DFT results

With DFT-r2SCAN, we obtain for CaLaAg4 [Imm2] (remark: metallic, and in good metals electrons carry most of the heat) a ratio of bulk to shear moduli (K/G) of 3.63, a longitudinal sound velocity of 3.40 km s⁻¹, a transverse elastic wave velocity v_t of 1.53 km s⁻¹, an average sound velocity of 1.72 km s⁻¹, a Debye temp. of 178 K and an amorphous limit of the lattice thermal conductivity of 0.43 W/m-K.
Calculations on BaYF5 [C2/c] with DFT-r2SCAN yield a ratio of bulk to shear moduli (K/G) of 2.38, a longitudinal sound velocity of 4.89 km s⁻¹, a transverse elastic wave velocity v_t of 2.54 km s⁻¹, an average sound velocity of 2.84 km s⁻¹, a Debye temp. of 343 K and an amorphous limit of the lattice thermal conductivity of 0.91 W/m-K.
Calculations on Ba3Sr2In2 [R-3m] with DFT-r2SCAN (remark: metallic, and in good metals electrons carry most of the heat) yield a ratio of bulk to shear moduli (K/G) of 1.93, a longitudinal sound velocity of 2.67 km s⁻¹, a transverse elastic wave velocity v_t of 1.48 km s⁻¹, an average sound velocity of 1.64 km s⁻¹, a Debye temp. of 140 K and an amorphous limit of the lattice thermal conductivity of 0.25 W/m-K.
Calculations on V4FeRh4 [I4/mmm] with DFT-r2SCAN (remark: metallic, and in good metals electrons carry most of the heat) yield a ratio of bulk to shear moduli (K/G) of 3.44, a longitudinal sound velocity of 5.79 km s⁻¹, a transverse elastic wave velocity v_t of 2.65 km s⁻¹, an average sound velocity of 2.99 km s⁻¹, a Debye temp. of 375 K and an amorphous limit of the lattice thermal conductivity of 1.1 W/m-K.
With DFT-r2SCAN, we obtain for La2RuGa2 [C2/m] (remark: metallic, and in good metals electrons carry most of the heat) a ratio of bulk to shear moduli (K/G) of 2.51, a longitudinal sound velocity of 3.72 km s⁻¹, a transverse elastic wave velocity v_t of 1.90 km s⁻¹, an average sound velocity of 2.13 km s⁻¹, a Debye temp. of 222 K and an amorphous limit of the lattice thermal conductivity of 0.51 W/m-K.
Calculations on Ca3LaPt4 [P4/mmm] with DFT-r2SCAN (remark: metallic, and in good metals electrons carry most of the heat) yield a ratio of bulk to shear moduli (K/G) of 2.62, a longitudinal sound velocity of 3.51 km s⁻¹, a transverse elastic wave velocity v_t of 1.77 km s⁻¹, an average sound velocity of 1.98 km s⁻¹, a Debye temp. of 211 K and an amorphous limit of the lattice thermal conductivity of 0.50 W/m-K.
With DFT-r2SCAN, we obtain for Sr2Ag6In [P-3m1] (remark: metallic, and in good metals electrons carry most of the heat) a ratio of bulk to shear moduli (K/G) of 4.34, a longitudinal sound velocity of 3.20 km s⁻¹, a transverse elastic wave velocity v_t of 1.34 km s⁻¹, an average sound velocity of 1.52 km s⁻¹, a Debye temp. of 158 K and an amorphous limit of the lattice thermal conductivity of 0.40 W/m-K.
With DFT-r2SCAN, we obtain for Y3Pd2Cu [P2_1/m] (remark: metallic, and in good metals electrons carry most of the heat) a ratio of bulk to shear moduli (K/G) of 3.20, a longitudinal sound velocity of 4.15 km s⁻¹, a transverse elastic wave velocity v_t of 1.95 km s⁻¹, an average sound velocity of 2.19 km s⁻¹, a Debye temp. of 233 K and an amorphous limit of the lattice thermal conductivity of 0.57 W/m-K.
With DFT-r2SCAN, we obtain for Ti6GaAs2 [P-62m] (remark: metallic, and in good metals electrons carry most of the heat) a ratio of bulk to shear moduli (K/G) of 1.82, a longitudinal sound velocity of 6.49 km s⁻¹, a transverse elastic wave velocity v_t of 3.66 km s⁻¹, an average sound velocity of 4.07 km s⁻¹, a Debye temp. of 479 K and an amorphous limit of the lattice thermal conductivity of 1.2 W/m-K.
With DFT-r2SCAN, we obtain for K3Cu2HP4O14 [P-1] a ratio of bulk to shear moduli (K/G) of 1.73, a longitudinal sound velocity of 5.08 km s⁻¹, a transverse elastic wave velocity v_t of 2.90 km s⁻¹, an average sound velocity of 3.23 km s⁻¹, a Debye temp. of 404 K and an amorphous limit of the lattice thermal conductivity of 1.1 W/m-K.
With r²SCAN+rVV10, we obtain for C4H4N6S4Zn [P2_12_12_1] a ratio of bulk to shear moduli (K/G) of 1.71, a longitudinal sound velocity of 3.80 km s⁻¹, a transverse elastic wave velocity v_t of 2.18 km s⁻¹, an average sound velocity of 2.42 km s⁻¹, a Debye temp. of 306 K and an amorphous limit of the lattice thermal conductivity of 0.82 W/m-K.
Calculations on ScVCu4Zn2 [P4/mmm] with DFT-r2SCAN (remark: metallic, and in good metals electrons carry most of the heat) yield a ratio of bulk to shear moduli (K/G) of 2.38, a longitudinal sound velocity of 5.09 km s⁻¹, a transverse elastic wave velocity v_t of 2.64 km s⁻¹, an average sound velocity of 2.96 km s⁻¹, a Debye temp. of 370 K and an amorphous limit of the lattice thermal conductivity of 1.0 W/m-K.